First-principles data

Y2Mo3N6 (P-62m, no. 189) by r²SCAN => net magnetic moment μ 0.00 μ_B/atom